Computed values

Al2Be2Si2P5N in P1, no. 1 by PET-OMat-S+D3(BJ) (machine-learned potential) -> E_form -0.45 eV/atom
cubic Mg2Si by vdW-DF2 -> E_form -0.19 eV/atom [experiment: formation enthalpy -63.59 kJ/mol (cubic)]
SnAg2Au in P4/mmm, no. 123 by PET-OMat-S (machine-learned potential) -> E_form -0.05 eV/atom
AgNaF4 in I4/mcm, no. 140 by r2SCAN+D3(BJ) -> E_form -1.90 eV/atom
Sn3Ag2Sr in P6/mmm, no. 191 by r²SCAN -> E_form -0.20 eV/atom
Cd2HgZnSe4 in R3m by r²SCAN -> E_form -0.63 eV/atom
V2Mn3Si in R-3m by GGA-PBEsol -> E_form -0.33 eV/atom
ordered Zr0.5Ti0.5O2Br2 in C2, no. 5 by rVV10 -> E_form -1.66 eV/atom